DFT results

r2SCAN predicts that Sc8ReAu2 in C2/m, #12 has a formation energy E_f of the most favorable swap defect between two different elements of 0.70 eV.

r2SCAN+rVV10 gives tin sesquiselenide in P-3m1, #164 a magnetic moment per atom of 0.0 μ_B/atom.

r2SCAN gives the (110) surface of MgZn26O27 in F-43m a γ_surf of 1.2 J/m2.

r2SCAN predicts that TiV2O7 in Pa-3, #205 has a D_calc of 2.77 g/cm^3, an energy above the lowest-energy combination of other phases of -18 meV per atom and a crystal binding energy relative to isolated atoms of 6.14 eV per atom.

LDA gives Bi2InTe4 in R-3m, #166 a magnetic moment per atom of 0.0 μ_B/atom.

r2SCAN predicts that the (100) surface plane of rock-salt yttrium monoselenide has a r2SCAN-calculated energy of nondissociative adsorption of H2 of -0.12 eV.

rev-vdW-DF2 predicts that AgCuSe4 in P2_1/m, #11 has a magnetic moment per atom of 0.0 μ_B/atom.

r2SCAN predicts that Fe3Co7 in C2/m, #12 has a bulk elastic modulus of 201 GPa.

HSE06 gives AgBSe2 in I-42d, #122 a formation energy from the elements of -0.2 eV per atom.

r2SCAN predicts that the (0001) surface plane of Zr5CSb3 in P6_3/mcm, #193 has an E_vac − EF of 3.3 eV.

r2SCAN predicts that neutral V_Co in CrCoPt2 in P4/mmm, #123 (under cobalt-rich conditions) has a formation enthalpy of 1.0 eV.

r2SCAN gives CdGa4Sb4Te in R3m a volume of 30 Å^3/atom.

r2SCAN+rVV10 predicts that MgSiAsP in I2_12_12_1, #24 has a formation energy from the elements of -0.5 eV per atom.

HSE06 gives RbCuPtSe5 in P2_1/m, #11 a calculated minimum direct band gap of 2.06 eV.

r2SCAN gives the (100) surface plane of Pd3Zn in Pm-3m, #221 a γ_surf of 1.6 J/m2.

HSE06 gives ordered Cd0.5Zn0.5S in P-4m2, #115 a volume of 23 Å^3/atom.